MoCu4Al (space group Cmmm) by HSE06 -> density of states N(E) averaged over approximately E_F ± 0.2 eV 0.347 states/eV per atom
BeZnSe2 (space group R3m) by HSE06 -> computed band gap E_g 3.34 eV
ScNb3Zr2 (space group P-62m) by PET-OMat-S (machine-learned potential) -> lowest zone-center optical phonon frequency (negative if imaginary) -47.90 1/cm
VNi (space group P21/m), uniaxial strain ∥ [010]: +1.6% by MEAM (force field) -> E(ε) − E(0) 2.716 meV/atom, uniaxial stress (tension positive) 4.359 GPa
Al3In2As5 (space group Imm2) by PBEsol (remark: doubtful) -> orientationally averaged electronic relative permittivity ε_r,∞ 11.26, orientationally averaged refractive index in the long-wavelength limit 3.355
Ir2Cu2Ag (space group C2/m) by PBEsol (remark: doubtful: it relaxed to a cell whose proportions differ from the given one's by over 8%) -> computed band gap E_g 0.00 eV
zinc-blende SiGe (space group F-43m), +3.6% uniaxial strain along [001] by LDA -> average volume per atom 21.1 Å^3/atom
YCu3AgZn2 (space group Fmm2) by PET-OMat-S (machine-learned potential) -> Hill-averaged shear modulus G_H 28.63 GPa, Young's modulus E in the Hill approximation 78.16 GPa, maximum zone-centre vibrational frequency of the computational cell 246.7 1/cm, excess enthalpy over a mechanical mixture of I4/mmm YCu4Zn2 and I4/mmm YAg4Zn2 21.40 meV/atom, Poisson's ratio (Voigt–Reuss–Hill average) 0.365, longitudinal wave speed c_L in a polycrystal 4.159 km s⁻¹
ZnAlBiTe (space group Cm) by PBEsol -> maximum zone-centre vibrational frequency of the computational cell 301.7 1/cm
SrPdAuSi2 (space group I-4m2) by LDA (VWN) -> density of states N(E) averaged over approximately E_F ± 0.2 eV 0.455 states/eV per atom
AgSn2 (space group Fm-3m), -0.8% biaxial strain in the (111) plane by HSE06 (remark: without LO-TO splitting) -> top zone-centre optical mode 118 1/cm
RuPt2Al4 (space group R-3m), uniaxial strain ∥ [0001]: +1% by HSE12s+SOC -> average volume per atom 14.9 Å^3/atom
Cd3Hg2Te5 (space group R3m) by HSE06 -> computed band gap E_g 0.63 eV
VAlC2 (space group P3m1) by PBEsol -> θ_D from the mean sound velocity 641.9 K
Ti2NbPt (space group Fm-3m) by r²SCAN+SOC -> average volume per atom 15.8 Å^3/atom
MgInCu (space group P4/nmm) by SCAN+rVV10 (remark: doubtful) -> density of states N(E) averaged over approximately E_F ± 0.2 eV 0.310 states/eV per atom
LuScIn4S8 (space group C2/m) by r²SCAN -> ρ_calc 4.639 g/cm^3, nearest-neighbor distance averaged over all atoms 2.585 angstrom, lattice constant a 13.56 angstrom, b 7.732 angstrom, lattice constant c 7.795 angstrom, β (conventional cell) 125.0 °
Al2WO6 (space group P-31m) by PET-OMat-S (machine-learned potential) -> elastic stiffness c44 208.4 GPa, Poisson's ratio (Voigt–Reuss–Hill average) 0.221, longitudinal wave speed c_L in a polycrystal 8.475 km s⁻¹, transverse acoustic velocity v_T in polycrystalline form 5.072 km s⁻¹, θ_D from the mean sound velocity 784.4 K
Au2AgBi3In2 (space group C222) by HSE06 -> density of states N(E) averaged over approximately E_F ± 0.2 eV 0.310 states/eV per atom
GeCu2O4 (space group Fddd) by AM05+U -> computed minimum vertical band gap 1.684 eV
PrAgO (space group P4/nmm) by r²SCAN -> net magnetic moment μ 0.66 μ_B/atom
LaMn2Ge2N (space group Cmmm) by PBEsol -> bulk modulus 122 GPa
AlB3P2Sb2 (space group Cmm2) by PBEsol (remark: without LO-TO splitting) -> top zone-centre optical mode 619 1/cm
Cs2Ag2TiS4 (space group C222) by PET-MAD-S 1.6 (machine-learned potential) -> Hill-averaged shear modulus G_H 14.63 GPa, Young's modulus E in the Hill approximation 36.70 GPa, Poisson's ratio (Voigt–Reuss–Hill average) 0.254, longitudinal wave speed c_L in a polycrystal 3.213 km s⁻¹, transverse acoustic velocity v_T in polycrystalline form 1.844 km s⁻¹, θ_D from the mean sound velocity 200.3 K